Pt4S3Se3Te2 (Pm), +1.5% uniaxial strain along [100] / PBE+D3(BJ) / maximum distance from Te to its first-shell neighbors 2.671 angstrom / average strain perpendicular to the loading direction -0.244 %
In4N3As (Amm2), -2% biaxial strain in the (010) plane / PET-OMAD-S (machine-learned potential) / V/N 17.9 A^3/atom
indium gallium aluminum nitride In2Ga2AlN5 (I-4m2) / GFN1-xTB (tight binding) / V/N 14.4 A^3/atom
Ga2AlP2As (P3m1) / LAK (remark: doubtful: it includes the strain energy of another functional's geometry) / formation enthalpy -0.58 eV per atom
copper indium aluminum oxide Cu2InAlO4 (C2/m), +1% uniaxial strain along [100] / HSEsol / computed minimum vertical band gap 2.631 eV
BST 50/50 (P4/mmm) / DFT-PBE (remark: doubtful) / directionally averaged hole effective mass (harmonic mean) 1.188 m0
8H-carborundum / DFT-r2SCAN / direction-averaged optical dielectric constant 6.592; vs experimental value: SiC (3C, F-43m): electronic permittivity 6.52 (index squared extrapolated to zero photon energy, refractive index extrapolation)
orthorhombic tin difluoride / DFT-PBEsol (remark: without LO-TO splitting) / highest optical phonon frequency at Γ 413 cm-1
K4CuAlF8 (C2/m), -1% biaxial strain in the (001) plane / PET-OMat-S (machine-learned potential) / E_strain 0.824 meV per atom / direction-averaged in-plane stress σ_ip (positive for tension) -0.806 GPa
cobalt nickel germanide Co3NiGe4 (R3), -1.6% biaxial strain in the (0001) plane / BLYP / V/N 13.7 A^3/atom
In2Ga2Se3Te (Fmm2), +5.4% shear strain between [010] and [001] / vdW-DF-C09 / E_strain 3.399 meV per atom / shear component of the stress tensor 0.812 GPa
Mg3CdO4 (Pm-3m), at 3 GPa / DFT-PBEsol / V/N 10.4 A^3/atom
tantalum molybdenum carbide TaMoC2 (P4/mmm), +2% uniaxial strain along [110] / AM05 / density of states within about 0.2 eV of the Fermi energy 0.450 states/eV per atom / E_strain 8.849 meV per atom / σ (uniaxial, tension positive) 13.08 GPa
Ta2Nb3CN4 (P3m1) / DFT-PBE / V/N 11.0 A^3/atom
rutile tin(IV) oxide / PBE+D3 / computed minimum vertical band gap 0.395 eV; vs experimental value: band gap 3.5 eV (rutile)
Pt3Zn3Ga2 intermetallic (Pmm2) / SevenNet-l3i5 (machine-learned potential) (remark: without LO-TO splitting) / highest optical phonon frequency at Γ 216 cm-1
InGaAl2O6 (R3) / DFT-PBE / V/N 10.1 A^3/atom
SnSi7Ge8 (P-4m2) / DFT-PBEsol / VRH shear modulus G 52.11 GPa / Young's modulus (Voigt–Reuss–Hill average) 127.8 GPa / elastic modulus C11 155.7 GPa / elastic modulus C12 25.56 GPa / elastic modulus C13 51.89 GPa
titanium tin sulfide TiSnS4, nanosheet / PW91 (remark: doubtful: the gap is so narrow that the bands may be crossed or inverted) / computed energy band gap 0.08 eV
niobium titanium oxide NbTi3O8 (P63mc) / MACE-MPA-0 (machine-learned potential) / V/N 12.3 A^3/atom
Mg6SSe4Te (P3m1) / MACE-MPA-0 (machine-learned potential) / formation enthalpy -1.21 eV per atom
B2NP (Pmm2) / PET-OMat-S (machine-learned potential) (remark: doubtful: it includes the strain energy of another functional's geometry) / formation enthalpy -0.26 eV per atom
tantalum niobium vanadium nitride Ta2NbV3N6 (P-6) / vdW-DF-C09 (remark: doubtful: the average over energy may be far from the value at the Fermi level itself, and can even change the other way) / density of states within about 0.4 eV of the Fermi energy 0.240 states/eV per atom
K5PH2 (P4/mmm) / PET-OMat-S+D3(BJ) (machine-learned potential) / elastic modulus C11 29.01 GPa / elastic modulus C12 4.16 GPa / elastic modulus C13 0.62 GPa / elastic modulus C33 8.91 GPa / elastic modulus C44 -4.50 GPa